Simulation summary

With rev-vdW-DF2, we obtain for the band of the bend of CH bonded to two C and Ru (mixed with the Si-O stretch of OH bonded to Ru and Si; the 5th highest in wavenumber of 5 such; 6 modes per cell) at the reacting site after the step O-H* + RuCp2 → O-Ru(C5H5)* + CpH on SiO2(101) (α-cristobalite, 4.9 single silanols/nm²) (1.6 nm² surface cell) (remark: not checked against measurements; the product may have lower forms) an IR intensity per cell with the field normal to the surface of 76 km/mol.
With GGA-PBEsol, we obtain for the band of the bend of SiH bonded to three Si (4 modes per cell) at the reacting site after the step N-H* + MoO2Cl2 → N-MoO2Cl* + HCl on Si(100)-(2×1), with one NH2 and one H on each dimer, and every NH2 on the same side of the row (1.2 nm² cell) (remark: not checked against measurements; the product may have lower forms) an IR intensity per cell with the field normal to the surface of 1.8 km/mol.
Calculations on the band of the O-H stretch of hydrogen-bonded OH bonded to two Hf (the highest in wavenumber of 3 such; one mode per cell) at the reacting site after the step O-H* + TiCl4 → O-TiCl3* + HCl on hydroxylated monoclinic HfO2(-111), with 2.3 terminal OH and 2.3 bridging OH per nm² (1.3 nm² cell) with rev-vdW-DF2 (remark: not checked against measurements; the product may have lower forms) yield an IR intensity per cell with the field normal to the surface of 40 km/mol.
Calculations on the band of the Si-N stretch of NH bonded to Hf and Si (one mode per cell) at the reacting site before the step N-Hf(NH2)(NEtMe)2* + NH3 → N-Hf(NH2)2(NEtMe)* + HNEtMe (earlier: Hf(NEtMe)4 binds at N-H and loses NEtMe as HNEtMe, then NH3 replaces the grafted group's NEtMe with NH2, releasing HNEtMe) on β-Si3N4(0001) (NH2: 6.0 nm⁻², NH: 6.0 nm⁻²) (1.5 nm² surface cell) with GGA-PBEsol (remark: not checked against measurements; rough, from few k-points) yield an IR band intensity per simulation cell (sum over both field directions parallel to the surface) of 68 km/mol.
With r2SCAN+rVV10, we obtain for the band of the rock of CH3 bonded to Si (the 2nd highest in wavenumber of 3 such; 2 modes per cell) at the reacting site before the step O-SiMe3* + AlMe3 → O-AlMe2* + SiMe4 (earlier: SiMe3(NMe2) binds at O-H and loses NMe2 as HNMe2) on hydroxylated α-Al2O3(0001) surface with 15.3 bridging OH groups per nm² (1.4 nm² surface cell) (remark: not checked against measurements) an IR intensity per cell with the field normal to the surface of 3.0 km/mol.
With r2SCAN+rVV10, we obtain for the band of the bend of CH bonded to two C and Ru (mixed with the skeletal bend at CH bonded to two C and Ru; the 6th highest in wavenumber of 6 such; 5 modes per cell) at the reacting site after the step RuCp2 → Ru(C5H5)* + C5H5* on Ir(111) covered by a quarter monolayer of fcc-hollow O in a (2×2) structure (1.0 nm² surface cell) (remark: not checked against measurements; the product may have lower forms) an IR intensity per cell with the field normal to the surface of 24 km/mol.
Calculations on the band of the scissor of SiH2 bonded to two O (one mode per cell) at the reacting site after the step O-SiH2(NHtBu)* + H2O → O-SiH2(OH)* + tBuNH2 (earlier: SiH2(NHtBu)2 binds at O-H and loses NHtBu as tBuNH2) on OH-terminated amorphous InGaZnO4 (6.9 OH nm⁻²) (1.2 nm² surface cell) with r2SCAN+rVV10 (remark: not checked against measurements; one small patch, and a learned potential made the glass; the product may have lower forms) yield an IR intensity per cell with the field normal to the surface of 6.7 km/mol.
With GGA-PBEsol, we obtain for the band of the C-C stretch of CH bonded to two C and Ru (mixed with the bend of CH bonded to two C and two Ru; the 4th highest in wavenumber of 4 such; one mode per cell) at the reacting site after the step RuCp2 → C10H9Ru* + H* (RuCp2 dissociates at a C-H bond of a ring) on bare Ru(0001) (1.0 nm² cell) (remark: not checked against measurements; the product may have lower forms) an IR intensity per cell with the field normal to the surface of 0.7 km/mol.
With r2SCAN+rVV10, we obtain for the band of the Ge-H stretch of GeH bonded to three Ge (one mode per cell) at the reacting site after the step SiH2Cl2(g) → SiHCl2* + H* (at the two atoms of one dimer (bare Ge and bare Ge)) on clean Ge(001)-2×1 (2.6 nm² cell) (remark: not checked against measurements; the product may have lower forms) an IR intensity per cell with the field normal to the surface of 18 km/mol.
Calculations on the band of the Si-O stretch of O bonded to Al and Si (mixed with the Al-O stretch of O bonded to Al and Si; one mode per cell) at the reacting site after the step O-H* + SiMe3(NMe2) → O-SiMe3* + HNMe2 on AlN(10-10) passivated with one OH group on every outermost Al and one H atom on every outermost N (0.9 nm² surface cell) with rev-vdW-DF2 (remark: not checked against measurements; the product may have lower forms) yield an IR intensity per cell with the field normal to the surface of 230 km/mol.